Calculated properties

Crystal  System  Functional  Remark  E_rxn, isolated reactants to isolated products [eV]
Si0.5Ge0.5(100)-(2×1), with one Cl on each dimer atom  etch step (*Si)GeCl3 + H(g) → *Si• + GeHCl3(g) (H• breaking the last Ge-Si back bond, from the Ge side; once the site has reacted with 2 Cl2), at a site where one Ge atom starts bonded to Cl at 2.17, Cl at 2.17, Cl at 2.17, Si at 2.52 Å, 1.22 nm² cell  rev-vdW-DF2//r²SCAN+rVV10  not checked against measurements; includes the strain of a crowded layer; one random arrangement of the alloy; other bonds change too  -3.02